DFT results

ordered In₀.₂Al₀.₈P(1 0 0) surface (space group I4̄), 8.8-Å-thick slab by r2SCAN => electron affinity (EA) 5.03 eV